DFT results

[DD-PBE0 on HSE06 geometries] InGaZnO4 (space group P2/m), Se_{O} center, Ga and Zn ordered in rows, charge +1, spin 1/2, on the O site with 2 Ga and 2 Zn at a mean 2.03 Å, about Cs symmetry, nucleus: Ga with 3 O at 1.81 to 1.88 Å and 1 Se at 2.33 Å, 2.33 Å from the atom with the most spin, mean of 2 alike (remark: this charge is never the stable one; the sign means little, as η is near 1): quadrupole coupling eQVzz/h of ⁶⁹Ga = 29.9 MHz
[r2SCAN on HSE06 geometries] wurtzite GaN (space group P63mc), V_{N}–V_{Ga}, charge +2, spin 1, about Cs symmetry, nucleus: Ga with 4 N at 1.89 to 1.98 Å, 3.29 Å from the atom with the most spin, mean of 2 alike: quadrupole coupling eQVzz/h of ⁶⁹Ga = -19.1 MHz, net spin on the atom (in its Voronoi cell) = -0.002 electrons
[PBEsol on HSE06 geometries] beta-Ga2O3 (space group C2/m), interstitial N, charge 0, spin 1/2, about C1 symmetry, nucleus: Ga with 3 O at 1.82 to 1.84 Å and 1 N at 1.89 Å, 1.89 Å from the atom with the most spin: quadrupole coupling eQVzz/h of ⁶⁹Ga = -20.8 MHz, net spin on the atom (in its Voronoi cell) = 0.009 electrons